When the band of the in-plane vibration of H bonded to three Rh (the higher in wavenumber of 2 such; 5 modes per cell) at the reacting site before the step SiH3* → SiH2* + H* (earlier: SiH4 dissociates at its bond to H) on pristine Rh(111) (1.0 nm² cell) is calculated with DFT-PBEsol (remark: not checked against measurements; two H had left the Si atom beforehand, which the equation doesn't show), the IR band intensity per simulation cell (electric field along the surface normal) is 1.2 km/mol. When the band of the Ru-C stretch of CH bonded to two C and Ru (mixed with the skeletal bend at CH bonded to two C and Ru; one mode per cell) at the reacting site after the step Ru(chd)(CO)3 → Ru(chd)(CO)2* + CO (chd = 1,3-cyclohexadiene) on α-cristobalite SiO2(101) with 4.9 single silanols per nm² (1.6 nm² cell) is calculated with r2SCAN+rVV10 (remark: not checked against measurements; the product may have lower forms; less sure, as it couples to atoms that were held), the IR band intensity per simulation cell (electric field along the surface normal) is 3.3 km/mol. When the band of the twist of SiH2 bonded to N and O (one mode per cell) at the reacting site before the step O-SiH2(NEt2)* + H2O → O-SiH2(OH)* + HNEt2 (earlier: SiH2(NEt2)2 binds at O-H and loses NEt2 as HNEt2) on amorphous InGaZnO₄ with a surface OH density of 6.9 nm⁻² (1.2 nm² cell) is calculated with rev-vdW-DF2 (remark: not checked against measurements; one small patch, and a learned potential made the glass), the IR band intensity per simulation cell (electric field along the surface normal) is 0.8 km/mol. We ran DFT-PBEsol on the band of the bend of OH bonded to two Al (the 2nd highest in wavenumber of 3 such; one mode per cell) at the reacting site after the step O-H* + O-Hf(OH)3* → (O)2Hf(OH)2* + H2O (earlier: HfCl4 binds at O-H and loses Cl as HCl, then H2O replaces the grafted group's Cl with OH, releasing HCl (three times)) on hydroxylated α-Al₂O₃(0001) surface with 15.3 bridging OH groups per nm² (1.4 nm² cell) (remark: not checked against measurements; the product may have lower forms) and found that its IR band intensity per simulation cell (electric field along the surface normal) is 1.0 km/mol. When the band of the Si-O stretch of O bonded to Hf and Si (mixed with the Hf-O stretch of O bonded to Hf and Si; one mode per cell) at the reacting site before the step O-H* + O-HfCl3* → (O)2HfCl2* + HCl (earlier: HfCl4 binds at O-H and loses Cl as HCl) on Si(100)-(2×1), with one OH and one H on each dimer, and every OH on the same side of the row (1.2 nm² cell) is calculated with DFT-PBEsol (remark: not checked against measurements), the IR band intensity per simulation cell (electric field along the surface normal) is 61 km/mol. When the band of the Ga-N stretch of NH bonded to Ga and Hf (mixed with the Ga-N stretch of NH2 bonded to Ga and Hf; one mode per cell) at the reacting site after the step N-H* + HfCl4 → N-HfCl3* + HCl on (10-10) face of GaN whose topmost Ga atoms each carry one NH₂ and whose topmost N atoms each carry one H (1.0 nm² cell) is calculated with rev-vdW-DF2 (remark: not checked against measurements; the product may have lower forms), the IR band intensity per simulation cell (electric field along the surface normal) is 1.2 km/mol. When the band of the antisymmetric C-H stretch of CH3 bonded to N (the 3rd highest in wavenumber of 3 such; 2 modes per cell) at the reacting site after the step Ti(NMe2)4 → Ti(NMe2)3* + NMe2* on pristine Ir(111) (1.0 nm² cell) is calculated with rev-vdW-DF2 (remark: not checked against measurements; the product may have lower forms), the IR band intensity per simulation cell (electric field along the surface normal) is 0.3 km/mol. We ran rev-vdW-DF2 on the band of the Hf-O stretch of OH bonded to three Hf (mixed with the symmetric Hf-O stretch of OH bonded to two Hf; the higher in wavenumber of 2 such; one mode per cell) at the reacting site before the step O-H* + O-HfCl3* → (O)2HfCl2* + HCl (earlier: HfCl4 binds at O-H and loses Cl as HCl; one surface proton had also moved) on hydroxylated m-HfO₂(001) (7.6 μ-OH per nm²) (1.1 nm² cell) (remark: not checked against measurements; less sure, as it couples to atoms that were held) and found that its IR band intensity per simulation cell (electric field along the surface normal) is 0.0 km/mol.